As substituting for Si close to the interface of SiO$_{2}$ with the polar 4H-SiC surfaces, 2.5 Å into the amorphous SiO2 from interface 2, the C face, (000-1), of 4H-SiC against SiO2, at a site bonded to 1 C + 3 O by TASK (remark: one site in one model; the same calculation in HSE06 missed its lab check) → E(0/-1) − E$_{V}$ in terms of the 4H-SiC valence band edge 1.86 eV
α-quartz SiO$_{2}$(0001) with 9.7 geminal silanols per nm², after replacing 6.3 OH per nm² by Cl, removal of one surface atom as SiCl4(g), 1.44 nm² cell by r²SCAN+rVV10 (remark: not checked against measurements; a rebuilt layer, which a real surface needn't reach; an upper bound) → ΔE$_{rem}$ (minimum over sites found, any ligands supplied by the surface) 1.84 eV
a-In–Ga–Zn–O with cation ratio In:Ga:Zn = 1:3:6, O atom (bonded to 1 In, 1 Ga and 2 Zn; 2.39 Å from the defect) at an O vacancy with one H 2.4 Å away (charge -1; as H on metal; the missing O was bonded to 2 In, 1 Ga and 1 Zn; the metals nearest to the vacant site are In at 1.7 Å, Ga at 1.9 Å, Zn at 2.3 Å, In at 2.6 Å and Zn at 3.4 Å) by r2SCAN (remark: such values missed their lab check; a learned potential made the glass; it may ionize in a larger cell; metals trap two of the electrons, and in HSE06 such forms are almost never as stable as charge +1; the sign means little, as η is near 1) → ¹⁷O C_Q 1.17 MHz, quadrupolar asymmetry parameter η$_{Q}$ 0.97
fluorinated m-HfO$_{2}$(001) with 7.6 bridging F/nm², surface Hf atom (bonded to 4 O and 2 F, and to O of the adsorbate; 1.0 Å below the adsorbate-free surface's top heavy atom) beside intact adsorbed RuO4, coverage 0.95 per nm² by PBEsol ΔSCF on r²SCAN+rVV10 geometries (remark: its lab check passed, but had no case like this; one of several forms of this termination; the surface is metastable, as it has a lower form; its calibration, in a metal, may not carry over; less sure for a transition metal in a compound) → BE(Hf 4f7/2) relative to E$_{vac}$ of the surface prior to adsorption (single-line experimental calibration) 22.29 eV
the reaction Ru(Me-amd)2(CO)2* + O* → Ru(CH3NC(CH3)NCH2)(Me-amd)(CO)2* + OH* on Ru(10-15) precovered with 5.9 O per nm², 1.69 nm² cell, Me-amd: N,N'-dimethylacetamidinate by RPBE//rev-vdW-DF2 (remark: the layer rearranges into a higher form than its reference, and a lower one may exist; the search may have missed a lower arrangement of the layer; it binds differently on the clean surface; the clean surface's cell may differ in width) → TS energy shift, covered minus clean surface, gas-referenced 2.66 eV
TiCl$_{3}$F + HF → TiCl$_{2}$F$_{2}$ + HCl (gas-phase protonolysis) by PBE0-D3(BJ)//ωB97X-D3(BJ) (remark: the same calculation in ωB97M-V missed its lab check on transition metals' reaction enthalpies) → Δ$_{r}$H(298 K) -22.0 kJ mol⁻¹
gaseous BF, name: boron monofluoride by G0W0@ωB97X-D3(BJ)//ωB97X-D3(BJ) → binding energy of occupied level 1, counted from the highest, with levels of like energy grouped 11.1 eV, binding energy of occupied level 2, counted from the highest, with levels of like energy grouped 18.6 eV
gaseous TiCl3(hfac)⁻, doublet, anion of: trichloro(hexafluoroacetylacetonato)titanium by ωB97X-D3(BJ) → smallest Cl–Ti–O valence angle 84 deg, largest Cl–Ti–O bond angle 177 deg, bond angle ∠(O–Ti–O) 82 deg
gas-phase ion-pair formation e⁻ + Ta(CH2SiMe3)Cl4 → TaCl4⁻ + CH2SiMe3⁺ (rearranged) + e⁻ by B2GP-PLYP-D3(BJ)//ωB97X-D3(BJ) (remark: not checked against measurements; a ground state's spin is unsure) → thermochemical onset at 0 K 7.48 eV
aqueous species Mn(C$_{4}$H$_{4}$O$_{6}$)(H$_{2}$O)$_{4}$⁺, octahedral, quintet, ligand bound by 1 alcohol O and 1 carboxyl O, protonated at alcohol O and carboxyl O; ligand, in any protonation state: L-tartrate by ωB97M-V/SMD//B3LYP-D4 with no outer waters → HOMO energy -10.214 eV, lowest unoccupied MO energy (orbital may be spatially diffuse) -1.171 eV, solvation energy ΔE$_{solv}$ in implicit solvent -448.9 kJ mol⁻¹, dipole moment (origin at the center of mass) 22.11 D
4H-SiC, F–Sc defect pair (F$_{\mathrm{i}}$–Sc$_{\mathrm{Si}}$), 4H polytype, charge -1, spin 1/2, on the quasi-cubic site of Si, about C1 symmetry, nucleus: F with 3 Si at 1.88 to 2.14 Å and 1 Sc at 2.11 Å, part of the defect, 2.21 Å from the atom with the most spin by HSE06 (remark: this charge is never the stable one) → spin-up minus spin-down electron count in the atom's Voronoi cell 0.022 electrons, spin-up minus spin-down p occupation in the atom's PAW sphere 0.015 electrons
transition state for gas-phase ligand exchange between ZrCl$_{4}$ and BBr$_{3}$ to give ZrBrCl$_{3}$ and BBr$_{2}$Cl, singlet path, step 1 of 2 by ωB97X-D3(BJ) → B-Cl bond distance (bond that forms during the reaction) 2.44 angstrom, bond order (Mayer) of the B–Cl bond formed on going from reactants to products 0.32